silicon substituted for carbon near the interface of SiO<sub>2</sub> with the (1-100) face of 4H-SiC, 4-fold Si-coordinated site in 4H-SiC, 5.6 Å away from interface 2 by TASK (remark: one site in one model; shallow levels aren't counted) => stable charge state in the p-type limit (E<sub>F</sub> at the top of the 4H-SiC valence band) 1 e, defect charge state with the Fermi level at the conduction band edge of 4H-SiC 0.00 e